Calculated properties

r2SCAN predicts that TiBr3 (#2) has a dominant hopping parameter t for the frontier d bands of 0.172 eV, a frontier d-level spread of 0.10 eV, an energy width W of the d bands nearest the Fermi level of 0.77 eV and a number of dimensions spanned by the strong hopping paths of 2.

PBEsol gives KCu2H3O2(SeO4)2 (#12) a dominant hopping parameter t for the frontier d bands of 0.080 eV, a frontier d-level spread of 0.00 eV, a bandwidth W of the frontier d band of 0.48 eV and a number of dimensions spanned by the strong hopping paths of 1.

PBEsol gives CuZn(OH)3Cl (#11) a dominant hopping parameter t for the frontier d bands of 0.092 eV, a frontier d-level spread of 0.00 eV, a bandwidth W of the frontier d band of 0.69 eV and a number of dimensions spanned by the strong hopping paths of 1.

r2SCAN gives K2NbCl4F2 (#12) a dominant hopping parameter t for the frontier d bands of 0.053 eV, a frontier d-level spread of 0.00 eV, a bandwidth W of the frontier d band of 0.44 eV and a number of dimensions spanned by the strong hopping paths of 2.

r2SCAN predicts that VRe2O9 (#36) has a dominant hopping parameter t for the frontier d bands of 0.127 eV, a frontier d-level spread of 0.00 eV, a bandwidth W of the frontier d band of 0.55 eV and a number of dimensions spanned by the strong hopping paths of 1.